DFT results

With r2SCAN+rVV10, we obtain for Ti-doped 180° (010) domain wall (Ti on the Hf site) in the polar orthorhombic Pca2_1 phase of Hf0.5Zr0.5O2 (tetragonal pattern preserved, polar layers aligned, layered cation ordering alternating along c, charge state 0, defect at (0, 0, 0) in the nonpolar parent cell, one defect per 53 Å² of wall area) a distance from Ti to its nearest bonded neighbour at the lowest-energy domain-wall site of 1.88 Å, a Bader charge of Ti at its most stable site at the domain wall of 2.36 e, a smallest Ti bond length, lower-energy domain of 1.87 Å and a Bader charge on Ti in the energetically favoured domain of 2.36 e.